Compound	Symmetry	System	Method	Energy relative to the R3m order with 20% unlike pairs [meV/atom]
ordered Mg0.25Cd0.25Hg0.5Se	R3m	ordered, space group R3m, 10% unlike pairs	HSE06	-0.744